DFT results

r²SCAN+rVV10 run on monoclinic BaAgAuGeSe4 (C2) finished: root-mean-square displacement of selenium atoms along a at 298 K = 0.121 Å, rms displacement of Se along the b axis at 298 K = 0.135 Å, rms displacement of Se along c at 298 K = 0.124 Å
r2SCAN run on orthorhombic Zr3PdPt2In2Ga (Amm2) finished: EFG Vzz (In) = 4.75 ×10²¹ V/m²
r²SCAN+rVV10 run on Rh2S3(100)/Zn2SnO4(001) [spinel (100)] finished: potential step due to the interface dipole = 0.47 eV
r²SCAN with HSE06 band edges run on orthorhombic TiSn7O16 (Immm), Sb_{Sn}, 4j position, fractional coordinates 0.5, 0, 0.38, at the defect's most favourable allowed chemical potentials (remark: further charges may be stable) finished: defect formation energy at mid-gap = -1.10 eV
r²SCAN with HSE06 band edges run on m-ZrO2, C_{Zr}, growth conditions most conducive to defect formation (remark: further charges may be stable) finished: defect formation energy at mid-gap = 1.92 eV
r²SCAN with HSE06 band edges run on tetragonal Zn3BeS4 (I-42m), Zn_{i}, growth conditions most conducive to defect formation (remark: further charges may be stable) finished: formation energy (charge +2, Fermi level at VBM) = -1.46 eV
r²SCAN with spin–orbit coupling run on Sc2CoAu (P4/mmm) finished: magnetic anisotropy constant K = -1.74 MJ/m³, MAE = -0.76 meV per magnetic atom
r²SCAN with HSE06 band edges run on Hf3SiO8 (I-42m), Nb on Hf's site, site 4d at 0 0.5 0.25 finished: (0/+) donor level above the valence band = 4.05 eV, donor ionization energy (0/+) = 2.26 eV, acceptor ionization energy (-/0) = 4.65 eV, (-/0) acceptor level below the conduction band = 1.67 eV, (3-/-) transition level above the valence band = 6.00 eV, (3-/-) transition level below the conduction band = 0.31 eV
r²SCAN with spin–orbit coupling run on monoclinic BiTeSe3 (P2_1/m), p-type carriers (remark: The undoped crystal's own electrons and holes change the coefficient by 10 μV/K or more up to 10²¹ per cm³ at 300 K, up to 10²¹ at 600 K and up to 10²¹ at 900 K, and the second set's often at heavier doping and lower temperature too. Those values, of which some even have their sign reversed, hang on the overlap, and on giving electrons and holes the same relaxation time. r2SCAN can close a real gap. HSE06 gives these bands no gap) finished: S at carrier concentration 1e+18 cm⁻³ and T = 900 K = -4 μV/K, S at carrier concentration 1e+19 cm⁻³ and T = 900 K = -4 μV/K, S at carrier concentration 1e+20 cm⁻³ and T = 900 K = -4 μV/K
r2SCAN run on tetragonal TiFe4P2 (P4_2/mnm) finished: quadratic spin-wave dispersion coefficient = 305 meV Å², magnetic exchange stiffness (Aex) = 13 pJ/m
r2SCAN run on monoclinic Ba3Pd3Pt (C2/m) finished: EFG Vzz (Pt) = -20.5 ×10²¹ V/m², ηQ(Pt) = 0.74
r2SCAN run on TlYHgF6 (P312) finished: EFG Vzz (Tl) = 1.15 ×10²¹ V/m², EFG Vzz (Hg) = 9.96 ×10²¹ V/m², ηQ(Hg) = 0.00